atomic H adsorbed on Ru(10-15) precovered with 3.0 tmm per nm², 1.35 nm² cell, tmm: trimethylenemethane by rev-vdW-DF2 (remark: the search may have missed a lower arrangement of the layer) => minimum adsorbate–surface H–Ru distance 1.88 angstrom